In experiments on Ti5Si3 (P63/mcm), the work function is 3.71 eV. With r2SCAN+rVV10//rev-vdW-DF2, we obtain for a (10-11)-oriented hexagonal Ti5Si3 surface (P63/mcm) (outer planes as cut: Ti/Si/Ti2/Si at depths of 0.0/0.1/0.7/1.2 Å) (remark: not checked against measurements) a work function of 3.75 eV.

With PBEsol, we obtain for Ru(0001) with Ta on 1/4 of the lattice sites of the first layer (remark: the added element's arrangement is assumed) a work function of 5.06 eV.

With r2SCAN+rVV10, we obtain for Mo(110) with In on 1/4 of the lattice sites of the first layer (remark: the added element's arrangement is assumed) a work function of 4.65 eV.

Calculations on a (132)-oriented NiSi2 surface (fluorite structure, unreconstructed, terrace ending in a whole Si-Ni-Si layer, vicinal to (111), lowest-energy edge termination in PBEsol at midway chemical potentials, whose least coordinated atom is Si with 5 neighbours, stoichiometric) with LDA on rescaled PBEsol geometries (remark: not checked against measurements) yield a work function of 4.98 eV.

With optB88-vdW//rev-vdW-DF2, we obtain for the (110) surface of RhSi (Pnma) (outer planes as cut: Rh2/Si/Si/Rh2 at depths of 0.0/0.5/0.9/1.4 Å, axes: 5.6 × 3.1 × 6.4 Å) (remark: not checked against measurements) a work function of 4.75 eV.

Calculations on a (10-12)-oriented hexagonal Al5W surface (P6322) (outer planes as cut: Al2/Al2/AlW/Al2 at depths of 0.0/0.5/1.0/1.5 Å) with RPBE//rev-vdW-DF2 (remark: not checked against measurements) yield a work function of 4.17 eV.

Experiment gives NiSi (Pnma) a work function of 4.7 eV. With RPBE//rev-vdW-DF2, we obtain for a (111)-oriented orthorhombic NiSi surface (Pnma) (outer planes as cut: Ni/Si/Ni/Ni at depths of 0.0/0.2/1.0/1.2 Å, axes: 5.2 × 3.4 × 5.6 Å) (remark: not checked against measurements; the surface reconstructs far from this termination) a work function of 4.58 eV.

Calculations on the (110) surface of CuAl (C2/m) (outer planes as cut: Al/Cu/Cu/Cu at depths of 0.0/0.2/0.6/1.0 Å, axes: 12.1 × 4.1 × 6.9 Å) with r2SCAN+rVV10//rev-vdW-DF2 (remark: not checked against measurements) yield a work function of 4.50 eV.